Calculated properties

- non-crystalline 71.2ZrO2·22.7Al2O3·6.1TiO2: r2SCAN+rVV10 (remark: a learned potential made the glass) harmonic vibrational heat capacity per unit mass at 500 K 0.650 J/g·K, harmonic vibrational heat capacity per unit mass at 600 K 0.675 J/g·K
- non-crystalline 83.7SnO2·16.3Ga2O3: r2SCAN+rVV10 (remark: a learned potential made the glass) harmonic vibrational heat capacity per unit mass at 100 K 0.162 J/g·K, harmonic vibrational heat capacity per unit mass at 150 K 0.245 J/g·K, harmonic vibrational heat capacity per unit mass at 200 K 0.310 J/g·K, harmonic vibrational heat capacity per unit mass at 250 K 0.359 J/g·K, harmonic vibrational heat capacity per unit mass at room temperature 0.396 J/g·K, harmonic vibrational heat capacity per unit mass at 400 K 0.443 J/g·K
- non-crystalline (SnO2)0.51(ZnO)0.49: r2SCAN+rVV10 (remark: a learned potential made the glass) harmonic vibrational heat capacity per unit mass at 500 K 0.484 J/g·K, harmonic vibrational heat capacity per unit mass at 600 K 0.498 J/g·K
- amorphous Ge38As31Te31: r2SCAN+rVV10 (remark: a learned potential made the glass) harmonic vibrational heat capacity per unit mass at 100 K 0.199 J/g·K, harmonic vibrational heat capacity per unit mass at 150 K 0.234 J/g·K, harmonic vibrational heat capacity per unit mass at 200 K 0.251 J/g·K, harmonic vibrational heat capacity per unit mass at 250 K 0.259 J/g·K, harmonic vibrational heat capacity per unit mass at room temperature 0.264 J/g·K, harmonic vibrational heat capacity per unit mass at 400 K 0.269 J/g·K
- non-crystalline Ga9Se91: r2SCAN+rVV10 (remark: a learned potential made the glass) harmonic vibrational heat capacity per unit mass at 100 K 0.230 J/g·K, harmonic vibrational heat capacity per unit mass at 150 K 0.269 J/g·K, harmonic vibrational heat capacity per unit mass at 200 K 0.288 J/g·K, harmonic vibrational heat capacity per unit mass at 250 K 0.299 J/g·K, harmonic vibrational heat capacity per unit mass at room temperature 0.304 J/g·K, harmonic vibrational heat capacity per unit mass at 400 K 0.311 J/g·K
- a-Fe85.4Hf1.4B13.2: r2SCAN (remark: a learned potential made the glass) harmonic vibrational heat capacity per unit mass at 100 K 0.232 J/g·K, harmonic vibrational heat capacity per unit mass at 150 K 0.326 J/g·K, harmonic vibrational heat capacity per unit mass at 200 K 0.379 J/g·K, harmonic vibrational heat capacity per unit mass at 250 K 0.411 J/g·K, harmonic vibrational heat capacity per unit mass at room temperature 0.431 J/g·K, harmonic vibrational heat capacity per unit mass at 400 K 0.455 J/g·K
- amorphous B47N41C7H5 at 2.951 g/cm³: r2SCAN+rVV10 (remark: a learned potential made the glass) harmonic vibrational heat capacity per unit mass at 500 K 1.36 J/g·K, harmonic vibrational heat capacity per unit mass at 600 K 1.53 J/g·K
- non-crystalline Ga15Ge20Se65: r2SCAN+rVV10 (remark: a learned potential made the glass) harmonic vibrational heat capacity per unit mass at 100 K 0.218 J/g·K, harmonic vibrational heat capacity per unit mass at 150 K 0.265 J/g·K, harmonic vibrational heat capacity per unit mass at 200 K 0.288 J/g·K, harmonic vibrational heat capacity per unit mass at 250 K 0.301 J/g·K, harmonic vibrational heat capacity per unit mass at room temperature 0.308 J/g·K, harmonic vibrational heat capacity per unit mass at 400 K 0.316 J/g·K
- amorphous Si42Al23Zr23B12 oxide: r2SCAN+rVV10 (remark: a learned potential made the glass) harmonic vibrational heat capacity per unit mass at 500 K 0.820 J/g·K, harmonic vibrational heat capacity per unit mass at 600 K 0.867 J/g·K
- SiCaBOxNy glass (Si:Ca:B = 68:26:6, O:N = 55:45): r2SCAN+rVV10 (remark: a learned potential made the glass) harmonic vibrational heat capacity per unit mass at 100 K 0.243 J/g·K, harmonic vibrational heat capacity per unit mass at 150 K 0.394 J/g·K, harmonic vibrational heat capacity per unit mass at 200 K 0.521 J/g·K, harmonic vibrational heat capacity per unit mass at 250 K 0.628 J/g·K, harmonic vibrational heat capacity per unit mass at room temperature 0.716 J/g·K, harmonic vibrational heat capacity per unit mass at 400 K 0.846 J/g·K
- amorphous Zn30Ga29In22Zr19 oxide: r2SCAN+rVV10 (remark: a learned potential made the glass) harmonic vibrational heat capacity per unit mass at 100 K 0.199 J/g·K, harmonic vibrational heat capacity per unit mass at 150 K 0.291 J/g·K, harmonic vibrational heat capacity per unit mass at 200 K 0.361 J/g·K, harmonic vibrational heat capacity per unit mass at 250 K 0.412 J/g·K, harmonic vibrational heat capacity per unit mass at room temperature 0.449 J/g·K, harmonic vibrational heat capacity per unit mass at 400 K 0.495 J/g·K
- amorphous Hf58Zr23La19 oxide: r2SCAN+rVV10 (remark: a learned potential made the glass) harmonic vibrational heat capacity per unit mass at 100 K 0.135 J/g·K, harmonic vibrational heat capacity per unit mass at 150 K 0.199 J/g·K, harmonic vibrational heat capacity per unit mass at 200 K 0.248 J/g·K, harmonic vibrational heat capacity per unit mass at 250 K 0.284 J/g·K, harmonic vibrational heat capacity per unit mass at room temperature 0.310 J/g·K, harmonic vibrational heat capacity per unit mass at 400 K 0.342 J/g·K
- a-Fe82Co8B10: r2SCAN (remark: a learned potential made the glass) harmonic vibrational heat capacity per unit mass at 100 K 0.236 J/g·K, harmonic vibrational heat capacity per unit mass at 150 K 0.330 J/g·K, harmonic vibrational heat capacity per unit mass at 200 K 0.382 J/g·K, harmonic vibrational heat capacity per unit mass at 250 K 0.412 J/g·K, harmonic vibrational heat capacity per unit mass at room temperature 0.431 J/g·K, harmonic vibrational heat capacity per unit mass at 400 K 0.452 J/g·K
- amorphous Ge40Si27Se33: r2SCAN+rVV10 (remark: a learned potential made the glass) harmonic vibrational heat capacity per unit mass at 500 K 0.383 J/g·K, harmonic vibrational heat capacity per unit mass at 600 K 0.387 J/g·K
- a-Co86B14: r2SCAN (remark: a learned potential made the glass) harmonic vibrational heat capacity per unit mass at 500 K 0.455 J/g·K, harmonic vibrational heat capacity per unit mass at 600 K 0.461 J/g·K
- non-crystalline Ge16Te34Se50: r2SCAN+rVV10 (remark: a learned potential made the glass) harmonic vibrational heat capacity per unit mass at 500 K 0.260 J/g·K, harmonic vibrational heat capacity per unit mass at 600 K 0.261 J/g·K
- non-crystalline Si0.84Ca0.16O1.384N0.304: r2SCAN+rVV10 (remark: a learned potential made the glass) harmonic vibrational heat capacity per unit mass at 100 K 0.253 J/g·K, harmonic vibrational heat capacity per unit mass at 150 K 0.403 J/g·K, harmonic vibrational heat capacity per unit mass at 200 K 0.529 J/g·K, harmonic vibrational heat capacity per unit mass at 250 K 0.635 J/g·K, harmonic vibrational heat capacity per unit mass at room temperature 0.723 J/g·K, harmonic vibrational heat capacity per unit mass at 400 K 0.855 J/g·K
- non-crystalline 60TiO2·26.7Nb2O5·6.7Sc2O3·6.7ZrO2: r2SCAN+rVV10 (remark: a learned potential made the glass) harmonic vibrational heat capacity per unit mass at 100 K 0.216 J/g·K, harmonic vibrational heat capacity per unit mass at 150 K 0.340 J/g·K, harmonic vibrational heat capacity per unit mass at 200 K 0.438 J/g·K, harmonic vibrational heat capacity per unit mass at 250 K 0.511 J/g·K, harmonic vibrational heat capacity per unit mass at room temperature 0.565 J/g·K, harmonic vibrational heat capacity per unit mass at 400 K 0.636 J/g·K
- amorphous Ge26Ga8Te66: r2SCAN+rVV10 (remark: a learned potential made the glass) harmonic vibrational heat capacity per unit mass at 500 K 0.227 J/g·K, harmonic vibrational heat capacity per unit mass at 600 K 0.228 J/g·K
- amorphous Si79N11C10 at 2.364 g/cm³: r2SCAN+rVV10 (remark: a learned potential made the glass) harmonic vibrational heat capacity per unit mass at 100 K 0.265 J/g·K, harmonic vibrational heat capacity per unit mass at 150 K 0.437 J/g·K, harmonic vibrational heat capacity per unit mass at 200 K 0.570 J/g·K, harmonic vibrational heat capacity per unit mass at 250 K 0.667 J/g·K, harmonic vibrational heat capacity per unit mass at room temperature 0.738 J/g·K, harmonic vibrational heat capacity per unit mass at 400 K 0.829 J/g·K
- amorphous As50Sn15Sb5Te30: r2SCAN+rVV10 (remark: a learned potential made the glass) harmonic vibrational heat capacity per unit mass at 500 K 0.247 J/g·K, harmonic vibrational heat capacity per unit mass at 600 K 0.248 J/g·K
- amorphous Ta57Ga31Hf12 oxide: r2SCAN+rVV10 (remark: a learned potential made the glass) harmonic vibrational heat capacity per unit mass at 500 K 0.381 J/g·K, harmonic vibrational heat capacity per unit mass at 600 K 0.395 J/g·K
- a-W78Ca22: r2SCAN (remark: a learned potential made the glass; the alloy has partly unmixed) harmonic vibrational heat capacity per unit mass at 100 K 0.120 J/g·K, harmonic vibrational heat capacity per unit mass at 150 K 0.141 J/g·K, harmonic vibrational heat capacity per unit mass at 200 K 0.150 J/g·K, harmonic vibrational heat capacity per unit mass at 250 K 0.155 J/g·K, harmonic vibrational heat capacity per unit mass at room temperature 0.158 J/g·K, harmonic vibrational heat capacity per unit mass at 400 K 0.160 J/g·K
- amorphous Si64B30Ge6 oxide: r2SCAN+rVV10 (remark: a learned potential made the glass; the cells have voids) harmonic vibrational heat capacity per unit mass at 500 K 0.982 J/g·K, harmonic vibrational heat capacity per unit mass at 600 K 1.05 J/g·K